Simulation summary

| Crystal | System | Theory | Remark | Mean effective coordination number (ECoN) of Ge | Mean distance from Ge to its bonded neighbours [angstrom] | ⟨q_Bader⟩ of Ge [e] | Mean change in the vectors of bonds distant from the dopant sites [angstrom] |
|---|---|---|---|---|---|---|---|
| a free-standing (101) film of 6 cation layers cut from tetragonal (P42/nmc) Hf0.5Zr0.5O2 | indexed on a 3.6 × 3.6 × 5.2 Å cell, Hf and Zr in alternate planes, with 2 H2O taken up on each face, doped with 1 Ge for Hf per 45 Å² cell, dopants in the second cation layer at the face with the higher vacuum level before doping | r2SCAN+rVV10 | not checked against measurements | 4.0 | 1.799 | 2.46 | 0.02 |